Compound; Case; Theory; Remark; Energy of segregation from the film centre (negative if exothermic) [eV per Y]
freestanding (-111)-oriented monoclinic HfO2 (P21/c) thin film with a thickness of 6 cation layers; clean surfaces, 2 Y substituting for Hf and 1 O vacancy per 44 Å² cell, dopants in the surface cation layer; PBEsol on r2SCAN+rVV10 geometries; the same calculation in r2SCAN+rVV10 missed its lab check; -1.124
freestanding (-111)-oriented monoclinic Hf0.5Zr0.5O2 (P21/c) thin film with a thickness of 6 cation layers; Hf and Zr in alternate planes, bare, doped with 1 Y for Hf and 1 interstitial H per 44 Å² cell, dopants in the outermost cation layer; LDA on r2SCAN+rVV10 geometries; the same calculation in r2SCAN+rVV10 missed its lab check; -1.550